{"compound": "O vacancy near the polar 4H-SiC/SiO2 interfaces (model 3)", "system": "2.3 Å into the amorphous SiO2 from interface 2, the C face, (000-1), of 4H-SiC against SiO2, at a site bonded to 2 Si", "method": "TASK", "remark": "one site in one model; one charge is only metastable; the same calculation in HSE06 missed its lab check", "defect level (+2/+1) above EV of 4H-SiC [eV]": -0.19, "defect level (+2/0) above EV of 4H-SiC [eV]": -0.69, "defect level (+1/0) above EV of 4H-SiC [eV]": -1.20}